Crystal & Symmetry & Theory & Remark & Incompressibility [GPa] \\
\hline
B4N2PAs & P3m1 & GFN1-xTB (tight binding) & - & 212 \\
VMo & Pm-3m & DFT-r2SCAN & - & 239 \\
SrRh2P2 & P3221 & DFT-PBEsol & - & 128 \\
SrB2C2 & I4/mcm & SG4 & - & 135 \\
NbRu2Ni & P4/mmm & DFT-HSE06 & - & 282 \\
In7P2AsSb4 & R3m & DFT-PBEsol & - & 49 \\
Ru4Al3Sn & Im-3m & DFT-PBEsol & - & 219 \\
HfGaAl & Pmma & DFT-PBEsol & - & 118 \\
CsNaMg2As2 & P4mm & DFT-PBEsol & - & 22 \\
NbMo2 & Fd-3m & DFT-HSE06 & - & 246 \\
Na5Ga2 & R-3m & SevenNet-0 (machine-learned potential) & - & 15 \\
LuZn2In & Fm-3m & DFT (LDA) & - & 83 \\
Be3ZnS3Se & R3m & PET-MAD-S 1.6+D3(BJ) (machine-learned potential) & - & 86 \\
CaZnAsCl & R-3m & DFT (LDA) & - & 47 \\
Li2CrOBr5 & Cm & PET-OMat-S (machine-learned potential) & - & 10 \\
LiSr2NS & P4/mmm & PET-OMat-S (machine-learned potential) & - & 54 \\
Ta2Mn & I4/mmm & DFT-HSE06 & - & 236 \\
TaZrWMo & P4mm & DFT-PBEsol & - & 201 \\
Ba2Er2O5 & C2/m & MACE-MPA-0 (machine-learned potential) & - & 101 \\
CaAgGa2Si & Imm2 & PET-OMat-S (machine-learned potential) & - & 60 \\
NbCdBr4 & C2/m & rVV10 & doubtful: it relaxed to a cell whose proportions differ from the given one's by over 8% & 14 \\
CaSc2Rh3 & P4/mmm & DFT-HSE06 & - & 112 \\
Ba2NiAuAs2 & P-6m2 & DFT-PBEsol & - & 64 \\
Sc6In2O & Fm-3m & MACE-MPA-0 (machine-learned potential) & - & 73 \\
In2GaNAs2 & I-4m2 & PET-MAD-S 1.6 (machine-learned potential) & - & 77 \\
WGeSi & F222 & SevenNet-l3i5 (machine-learned potential) & doubtful: it relaxed to a cell whose proportions differ from the given one's by over 8% & 192 \\
Sr2Al3Ge & R-3m & DFT-PBEsol & - & 53 \\
Sc4AuIn3 & P4/mmm & PET-MAD-S 1.6 (machine-learned potential) & - & 65 \\
GaAl3P3Sb & Amm2 & DFT-PBEsol & - & 74 \\
KHg2InSe4 & I222 & PET-OMat-S+D3(BJ) (machine-learned potential) & - & 21 \\
K2CaMg2Te4 & C2/m & DFT-PBEsol & - & 20 \\
Ba3InN3 & P63/m & DFT-PBEsol & - & 55 \\